Formula	System	Functional	Remark	Result
bare Cu(111)	reaction Ru(chd)(CO)3 → Ru(CO)3* + chd* (Ru(chd)(CO)3 = tricarbonyl(1,3-cyclohexadiene)ruthenium) at a full inhibitor layer of acetylacetone (enol) (bound by Hacac → C5H7O2* + ½ H2; 2.7 per nm²), less one molecule per cell,, 1.48 nm² cell	r²SCAN+rVV10	the inhibitors move aside, over an unknown barrier	smallest of 4 reacting Ru–C interatomic distances at the saddle point 3.02 Å; rTS(Ru–C), longest of 4 reacting contacts 4.98 Å; reacting Ru-Cu distance at the transition state 2.52 Å; reacting C-Cu distance at the transition state 3.67 Å
clean TiN(100)	reaction RuCpEt(CO)2 → Ru(C5H5)Et(CO)* + CO* (RuCpEt(CO)2 = dicarbonyl(cyclopentadienyl)(ethyl)ruthenium) at a full inhibitor layer of acetic acid (bound by AcOH → C2H3O2* + ½ H2; 5.6 per nm²), less one molecule per cell,, 1.78 nm² cell	r²SCAN+rVV10	-	reacting Ru-C distance at the transition state 2.87 Å; reacting C-Ti distance at the transition state 2.13 Å
bare Ru(0001)	reaction Ru(acac)2(CO)2 → Ru(acac)2(CO)* + CO* (Ru(acac)2(CO)2 = bis(acetylacetonato)dicarbonylruthenium) at a full inhibitor layer of bis(dimethylamino)dimethylsilane (bound by SiMe2(NMe2)2 → SiC6H17N2* + ½ H2; 1.9 per nm²), less one molecule per cell,, 1.57 nm² cell	r²SCAN+rVV10	-	shorter forming-or-breaking Ru-C distance at the TS 1.86 Å; longer of the two reacting Ru-C distances at the TS 2.54 Å